We ran r2SCAN+rVV10//rev-vdW-DF2 on SiBr2Cl surface species on an WSi2(112) slab (tetragonal, Si-terminated) (remark: the same calculation in rev-vdW-DF2 missed its lab check) and found that its formation energy relative to HCl(g), SiH4(g), HBr(g) and H2(g) is -3.76 eV.
We ran HISS on interstitial hydrogen close to the interface between pseudomorphic Al0.25Ga0.75N and GaN(0001) (5.0 Å into the Al0.25Ga0.75N from interface 1, the Ga face, (0001), of GaN against Al0.25Ga0.75N, bonded to 1 Ga + 1 N at charge +1, bonded to 1 Al + 2 Ga at charge -1, Fermi level at the VBM of GaN, against H2 molecules) (remark: one site in one model; not checked against measurements) and found that its formation energy, charge state +1 is -1.15 eV, its formation energy, charge state 0 is 3.11 eV and its formation energy, charge state -1 is 5.46 eV.